trigonal Co₆Ge₄Ni (P3m1, trigonal)
functional: HSE
DOS within ~0.4 eV of EF: 0.284 states/eV per atom
spin polarization near the Fermi level: -15.89 %
largest local spin magnetic moment μ_spin: 1.922 Bohr magnetons

WAl8 (I4/mmm)
functional: GGA-PBEsol
DOS within ~0.2 eV of EF: 0.490 states/eV per atom

Co2Ag2Ir3 (Cm)
functional: GGA-PBEsol
DOS within ~0.2 eV of EF: 1.144 states/eV per atom
spin polarization near the Fermi level: -13.23 %
largest local spin magnetic moment μ_spin: 1.685 Bohr magnetons

orthorhombic CuHfLiS₄Zn (P222, orthorhombic)
functional: GGA-PBEsol
volume: 19.9 Å^3/atom

tetragonal BiRbZn (P4/nmm, tetragonal)
functional: LDA
volume: 30.4 Å^3/atom

rhombohedral Ag₃S₈Sc₃V (R3̄m, rhombohedral)
functional: PET-OMat-S (machine-learned potential)
formation enthalpy: -1.07 eV atom⁻¹

orthorhombic K₂NbO₆Ta (Imm2, orthorhombic)
functional: AM05
remark: doubtful: it includes the strain energy of another functional's geometry
formation enthalpy: -2.66 eV atom⁻¹

HfTiNi2Cu2In2 (I-4)
functional: r²SCAN
mass per unit volume: 9.308 g/cc
mean nearest-neighbour (NN) spacing: 2.596 angstrom
lattice parameter a: 6.312 angstrom
unit-cell parameter c: 12.55 angstrom